We ran r2SCAN on Al2BeC2 (R-3m) and found that its crystallographic density Dx is 2.86 g/cm³, its energy relative to competing phases is 35 meV per atom and its energy of cohesion is 5.45 eV per atom.
When SiC (P63mc) is measured, the density is 3.2 g/cm³ (2H wurtzite, single crystal, X-ray density, X-ray diffraction). When SiC (phase not stated) is measured, the cohesive energy is 283 kcal/mol (heat of vaporization). When 2H-silicon carbide is calculated with PBE, the crystallographic density Dx is 3.17 g/cm³, the energy relative to competing phases is 4 meV per atom and the energy of cohesion is 6.41 eV per atom.
When Rb2AlCrF6 (Fm-3m) is calculated with r²SCAN+U, the crystallographic density Dx is 4.07 g/cm³ and the energy relative to competing phases is 171 meV per atom.
We ran r2SCAN on GaMnSi (P4/nmm) and found that its crystallographic density Dx is 7.01 g/cm³, its energy relative to competing phases is 91 meV per atom and its energy of cohesion is 3.71 eV per atom.
We ran PBE on V2SrO4 (C2/m) and found that its crystallographic density Dx is 4.72 g/cm³, its energy relative to competing phases is 126 meV per atom and its energy of cohesion is 5.96 eV per atom.
Experiment gives NaTaO3 (perovskite type, Pnma) a density of 7.119 g/cm³ (X-ray cell volume). We ran r2SCAN on sodium tantalate (NaTaO3) (Fd-3m) and found that its crystallographic density Dx is 5.94 g/cm³, its energy relative to competing phases is 107 meV per atom and its energy of cohesion is 6.30 eV per atom.
As measured, ZnCr2O4 (Fd-3m) has a density of 5.3 g/cm³ (spinel). We ran r2SCAN on zincochromite (zinc chromite) and found that its crystallographic density Dx is 5.39 g/cm³, its energy relative to competing phases is -57 meV per atom and its energy of cohesion is 5.11 eV per atom.
When MnS2 (hauerite, Pa-3) is measured, the density is 3.5 g/cm³. When manganese disulfide (MnS2) (Pnnm) is calculated with PBE, the crystallographic density Dx is 4.65 g/cm³, the energy relative to competing phases is 37 meV per atom, the energy of cohesion is 3.88 eV per atom and the total DOS at the Fermi energy is 0.24 per eV per atom.
When inverse perovskite Ba3SiO is calculated with PBE, the crystallographic density Dx is 4.85 g/cm³ and the energy of cohesion is 3.89 eV per atom.
When LiMnBO3 (P-6) is calculated with r²SCAN+U, the crystallographic density Dx is 3.31 g/cm³ and the energy relative to competing phases is -23 meV per atom.
When Pb3Te2Se (Imm2) is calculated with r2SCAN, the crystallographic density Dx is 7.90 g/cm³, the energy relative to competing phases is 18 meV per atom and the energy of cohesion is 3.13 eV per atom.
We ran r²SCAN+U on tin tungstate (SnWO4) (I41md) and found that its crystallographic density Dx is 8.52 g/cm³.
When CdIn2S4 (cadmoindite, Fd-3m) is measured, the density is 4.85 g/cm³ (given as specific gravity). We ran r²SCAN+rVV10 on CdIn2S4 (I-4) and found that its crystallographic density Dx is 4.38 g/cm³, its energy relative to competing phases is 59 meV per atom and its energy of cohesion is 3.46 eV per atom.
Experimentally, ScSb (Fm-3m) has a cohesive energy of 774 kJ/mol (heats of formation). When rock salt scandium antimonide (Fm-3m) is calculated with r²SCAN+rVV10, the crystallographic density Dx is 5.49 g/cm³, the energy of cohesion is 4.62 eV per atom and the total DOS at the Fermi energy is 0.15 per eV per atom.
We ran PBE on CuLaO2 (Pnnm) and found that its crystallographic density Dx is 6.04 g/cm³, its energy relative to competing phases is 88 meV per atom and its energy of cohesion is 5.73 eV per atom.
When BeGeF4 (P4/n) is calculated with r²SCAN+rVV10, the crystallographic density Dx is 3.66 g/cm³ and the energy of cohesion is 4.71 eV per atom.